{"formula": "CaYGa2", "sg": "Pmmn", "xc": "PBE", "D_calc [g/cm3]": 4.41, "formation energy ΔE_cp relative to the most competing phases [meV/atom]": 14, "E_coh per atom [eV per atom]": 3.39, "total DOS at the Fermi energy [per eV per atom]": 0.67}
{"formula": "OsPtSi", "sg": "Pnma", "case": "(100) surface", "xc": "r2SCAN", "surface energy [J m-2]": 2.12}
{"formula": "behierite (tantalum orthoborate)", "case": "start: r²SCAN", "xc": "G0W0 from r²SCAN", "minimum direct gap from r²SCAN-based G₀W₀ [eV]": 5.66, "direct QP gap minus fundamental QP gap (G_0W_0 from r2SCAN) [eV]": 0.04}
{"formula": "ThCr2Si2-type LaCo2Si2", "sg": "I4/mmm", "xc": "r2SCAN", "maximum magnetic moment on an individual atom [μ_B]": 0.76, "magnetisation μ_0M [T]": 0.00, "abs((N_↑ − N_↓)/(N_↑ + N_↓)) at E_F [%]": 0.0, "magnetic energy difference ΔE = E_other − E_FM (lowest-energy other order) [meV per magnetic atom]": -25}
{"formula": "Bi2Ge6O15", "sg": "P63/m", "xc": "r2SCAN", "D_calc [g/cm3]": 5.16, "formation energy ΔE_cp relative to the most competing phases [meV/atom]": 57, "E_coh per atom [eV per atom]": 4.74}
{"formula": "(2/3 NC + 1/3 CF3)/3C-SiC(111) (Si face, ε = +3%)", "xc": "VASP (PBE)", "grafting energy [eV per site]": 1.17, "ionization energy [eV]": 8.87, "electron affinity [eV]": 7.70}
{"formula": "Nd2BeTiO6", "sg": "C2/m", "xc": "r2SCAN", "remark": "4f moments left out", "magnetic moment [Bohr magnetons per atom]": 0.00}
{"formula": "black orthorhombic caesium lead iodide", "case": "H_i", "xc": "r²SCAN+rVV10, against HSE06's band edges", "donor level below the CBM [eV]": 1.16, "acceptor level of interstitial hydrogen above the valence-band maximum [eV]": 1.16, "ionization energy of the deepest defect level, measured from the nearer band edge [eV]": 1.16}
{"formula": "Zr5Al2C6", "sg": "P-3m1", "xc": "PBE", "magnetic moment [Bohr magnetons per atom]": 0.00}
{"formula": "Rh4Hg2B3", "sg": "Amm2", "case": "no spin", "xc": "r²SCAN+rVV10", "D_calc [g/cm3]": 11.91, "E_coh per atom [eV per atom]": 5.11, "total DOS at the Fermi energy [per eV per atom]": 0.254}
{"formula": "ZnBeSe2", "sg": "Pna21", "xc": "r²SCAN+rVV10", "mean atomic volume [Å3/atom]": 19.6}
{"formula": "WS2: monolayer WS2 with 4 O added and 1 S removed, structure ff47da", "xc": "Our DFT code (PBEsol)", "E − E_start [eV]": -0.84}
{"formula": "Rb3Sb2Cl9", "sg": "P-3m1", "xc": "r²SCAN+rVV10", "D_calc [g/cm3]": 3.17, "formation energy ΔE_cp relative to the most competing phases [meV/atom]": 12, "E_coh per atom [eV per atom]": 3.07}
{"formula": "CeRh3B2", "sg": "P6/mmm", "xc": "r2SCAN", "magnetic moment [Bohr magnetons per atom]": 0.15, "experimental value": "saturation moment per atom = 0.0617 μB (magnetization)"}
{"formula": "TbCo2As2", "sg": "I4/mmm", "xc": "r2SCAN", "remark": "4f moments left out", "magnetic moment [Bohr magnetons per atom]": 0.35}
{"formula": "P-doped ZnTe (10^17.9 cm⁻³) grown at 475 °C with an anion share of 0.45", "xc": "Our DFT code (r²SCAN)", "base-10 logarithm of the hole concentration per cm³": 17.78, "acceptor depth [eV]": 0.0447, "chemical potential excess over saturation [eV]": -0.409}
{"formula": "MnP-type molybdenum monoarsenide", "sg": "Pnma", "xc": "PBE", "D_calc [g/cm3]": 8.64, "formation energy ΔE_cp relative to the most competing phases [meV/atom]": 51, "E_coh per atom [eV per atom]": 4.87, "total DOS at the Fermi energy [per eV per atom]": 0.58}
{"formula": "LaMgAlS4", "sg": "Ama2", "xc": "r2SCAN", "mean atomic volume [Å3/atom]": 23.0}
{"formula": "Si: the Si(001) surface with 1 Al and 3 N added, structure f159b1", "xc": "Our DFT code (PBEsol)", "E − E_start [eV]": -4.40}
{"formula": "MgWN2", "sg": "P63/mmc", "xc": "r2SCAN", "magnetic moment [Bohr magnetons per atom]": 0.00}
{"formula": "LaIrInGe2", "sg": "P4/nmm", "xc": "r2SCAN", "calculated band gap E_g [eV]": 0.00}
{"formula": "LaAuO2", "sg": "R-3m", "xc": "r²SCAN+rVV10", "mean atomic volume [Å3/atom]": 19.2}
{"formula": "half-Heusler NiZnSb", "case": "(110) surface", "xc": "PET-MAD (on structures that it relaxed, not DFT)", "activation energy for dissociative chemisorption of NH3(g) (ML potential energies and geometries) [eV]": 0.34, "dissociation barrier of adsorbed NH3 (MLIP, on MLIP-relaxed structures) [eV]": 1.17}
{"formula": "In4PAs3/AlGaSb2 (anion first, ε = +0.6% in AlGaSb2)", "xc": "PBEsol", "magnitude of the barrier strain [%]": 2.27}
{"formula": "ZrVGe", "sg": "P4/nmm", "xc": "PBE", "magnetic moment [Bohr magnetons per atom]": 0.00}
{"formula": "ilmenite magnesium metastannate", "xc": "r²SCAN+rVV10", "enthalpy of formation [eV per atom]": -2.38}
{"formula": "4H-SiC, doped with 10^20.4 cm⁻³ Al, grown at 2200 °C with anion share 1 and 10^−1 bar of hydrogen, annealed at 1200 °C", "xc": "Our DFT code (r²SCAN)", "remark": "hydrogen from H2 or its compound with the anion, whichever gives it the lower chemical potential", "base-10 logarithm of the hole concentration per cm³": 20.40, "log10 of the solubility limit in cm⁻³": 20.65, "chemical potential excess over saturation [eV]": -0.253}
{"formula": "Li2BaCaH6", "sg": "P4/mmm", "xc": "PBEsol", "static relative permittivity ε_r screening a point charge": 28.9}
{"formula": "RbLuO2", "sg": "R-3m", "xc": "r2SCAN", "calculated band gap E_g [eV]": 3.80}
{"formula": "HfO2: polar orthorhombic HfO2 with 1 C and 1 La added, and 1 Hf and 2 O removed, in charge state +1, structure 6b44ff", "xc": "Our DFT code (PBEsol)", "E − E_start [eV]": -0.75}
{"formula": "wurtzite aluminium phosphide", "xc": "HSE06+D3", "enthalpy of formation [eV per atom]": -0.68, "experimental value": "AlP (F-43m): formation enthalpy = -166.5 kJ/mol (single crystal, 298 K)"}
{"formula": "TcCoAl4", "sg": "P4/mmm", "xc": "r2SCAN", "magnetic moment [Bohr magnetons per atom]": 0.16}